Calculated properties

With r2SCAN + spin-orbit coupling, we obtain for C$_{21}$H$_{14}$N$_{2}$OS (space group P$\bar{1}$, no. 2) a r2SCAN gap with the coupling of 2.87 eV.